Simulation summary

half-slipped configuration for 1/6[11$\bar{2}$] slip on (111) in a random fcc Au$_{0.917}$Pd$_{0.083}$ alloy, unsegregated
functional: r2SCAN
remark: not checked against measurements
generalized stacking fault energy: 94.2 mJ/m²

midpoint of 1/3[1$\bar{1}$00] slip on (0001) in random hcp Ru$_{0.667}$Ir$_{0.333}$, unsegregated
functional: PBEsol on r2SCAN geometries
remark: not checked against measurements
generalized stacking fault energy: 922 mJ/m²

the midpoint of the slip by 1/6[11-2] on (111) in a random fcc Ir0.75Rh0.25 alloy, without segregation
functional: r2SCAN
remark: not checked against measurements
generalized stacking fault energy: 656 mJ/m²

the midpoint of the slip by 1/6[11-2] on (111) in a random fcc Cu0.917Ti0.083 alloy, without segregation
functional: RPBE on r2SCAN geometries
remark: not checked against measurements; a lower, probably false magnetic state was set aside
generalized stacking fault energy: 135 mJ/m²

half-slipped configuration for 1/6[11$\bar{2}$] slip on (111) in a random fcc Cu$_{0.75}$Ni$_{0.25}$ alloy, unsegregated
functional: PBEsol on r2SCAN geometries
remark: not checked against measurements
generalized stacking fault energy: 226 mJ/m²

midpoint of 1/3[1$\bar{1}$00] slip on (0001) in random hcp Ru$_{0.917}$Ta$_{0.083}$, unsegregated
functional: r2SCAN
remark: not checked against measurements
generalized stacking fault energy: 838 mJ/m²

half-slipped configuration for 1/6[11$\bar{2}$] slip on (111) in a random fcc Ag$_{0.75}$Au$_{0.25}$ alloy, unsegregated
functional: PBEsol on r2SCAN geometries
remark: not checked against measurements
generalized stacking fault energy: 120 mJ/m²

the midpoint of the slip by 1/2[1-11] on (110) in a random bcc W0.5V0.5 alloy, without segregation
functional: PBEsol on r2SCAN geometries
remark: not checked against measurements
generalized stacking fault energy: 1361 mJ/m²

half-slipped configuration for 1/6[11$\bar{2}$] slip on (111) in a random fcc Cu$_{0.917}$Mg$_{0.083}$ alloy, unsegregated
functional: RPBE on r2SCAN geometries
remark: not checked against measurements
generalized stacking fault energy: 124 mJ/m²

half-slipped configuration for 1/6[11$\bar{2}$] slip on (111) in a random fcc Ir$_{0.667}$Ru$_{0.333}$ alloy, unsegregated
functional: RPBE on r2SCAN geometries
remark: not checked against measurements
generalized stacking fault energy: 657 mJ/m²

midpoint of 1/3[1$\bar{1}$00] slip on (0001) in random hcp Ti$_{0.917}$Al$_{0.083}$, unsegregated
functional: RPBE on r2SCAN geometries
remark: not checked against measurements
generalized stacking fault energy: 285 mJ/m²

half-slipped configuration for 1/6[11$\bar{2}$] slip on (111) in a random fcc Cu$_{0.917}$Au$_{0.083}$ alloy, unsegregated
functional: PBEsol on r2SCAN geometries
remark: not checked against measurements
generalized stacking fault energy: 170 mJ/m²